## Ge(111) with a single hydrogen atom chemisorbed on each first-layer germanium atom, etch step (*Ge)3GeH + F(g) → (*Ge)3Ge• + HF(g) (F• taking H), simulation box with 1.25 nm² in-plane area
HSE06-D3(BJ)//r2SCAN+rVV10 results
remark: this method missed its lab check on barriers; a lower path may exist; a state is metallic, and so sensitive to the k-mesh; its electronic state is in doubt; no saddle was found; semilocal DFT tends to lower or remove radicals' barriers
largest forward energy span between any two states of the reaction profile, including desorption: 0.00 eV